Computed values

We ran PBE on Mg7V (space group I4/mmm) and found that its total magnetic moment per atom is 0.0 Bohr magnetons per atom.
When lithium nitrate (space group R-3c) is calculated with PBEsol, the computed minimum direct band gap is 3.559 eV.
We ran MACE-MPA-0 (machine-learned potential) on Co3NiSi8 (space group R-3m) (+3% biaxial strain in the (0001) plane, other dimensions held) and found that its total energy per atom referenced to zero strain is 28.82 meV atom⁻¹ and its mean in-plane normal stress in the tension-positive convention is 10.60 GPa.
We ran PET-OMAD-S (machine-learned potential) on La2Rh2Cd (space group P4/mbm) and found that its volume per atom is 23 Å³ per atom.
When Zn2SSe (space group P3m1) (+1.6% biaxial strain in the (0001) plane) is calculated with LAK, the orientationally averaged effective hole mass (harmonic average) is 0.451 m₀.
We ran PBEsol on MoPtNi (space group Imm2) and found that its electronic density of states near the Fermi level (within about 0.2 eV) is 0.671 states/eV per atom and its Fermi-surface average of v_F is 4.238 10⁵ m/s.
We ran GFN1-xTB (tight binding) on In6P5As (space group Cm) and found that its lowest optical phonon frequency at Γ (imaginary shown as negative) is 34.27 cm-1.
When Sr2SbNbO6 (space group I4/m) is calculated with PBEsol, the volume per atom is 14 Å³ per atom.